MgO, O-site vacancy next to B on the Mg site, charge +2, spin 1/2, about Cs symmetry, nucleus: B with 3 O at 1.40 Å and 3 Mg at 2.44 to 2.45 Å, part of the defect, 4.87 Å from the atom with the most spin
functional: DFT-HSE06
¹¹B quadrupolar coupling constant CQ: 3.50 MHz
η_EFG: 0.04
atomic spin population (Voronoi partitioning): 0.020 electrons
p-projected spin magnetization within the atom's PAW sphere: -0.001 electrons

4H-CSi, Mg on the Si site next to B on the Si site, 4H polytype, charge 0, spin 3/2, on the quasi-cubic site of Si and the quasi-cubic site of Si, about C1 symmetry, nucleus: B with 4 C at 1.67 to 1.77 Å, part of the defect, 1.67 Å from the atom with the most spin
functional: r2SCAN on HSE06 geometries
remark: the ground state is unsure; the sign means little, as η is near 1
¹¹B quadrupolar coupling constant CQ: 0.40 MHz

cubic BN (No. 216), Mn on the B site, charge -1, spin 5/2, about Td symmetry, nucleus: B with 4 N at 1.56 to 1.57 Å, 4.42 Å from the atom with the most spin, mean of 12 alike
functional: r2SCAN on HSE06 geometries
¹¹B quadrupolar coupling constant CQ: -0.14 MHz
atomic spin population (Voronoi partitioning): 0.001 electrons

sinoite (N2OSi2), N antisite on the O site next to B on the Si site, charge 0, spin 1, about C1 symmetry, nucleus: B with 4 N at 1.55 to 1.59 Å, part of the defect, 1.59 Å from the atom with the most spin
functional: DFT-HSE06
¹¹B quadrupolar coupling constant CQ: 0.97 MHz
η_EFG: 0.13
atomic spin population (Voronoi partitioning): -0.025 electrons
l = 0 projected spin population in the atom's PAW sphere: -0.007 electrons
p-projected spin magnetization within the atom's PAW sphere: -0.027 electrons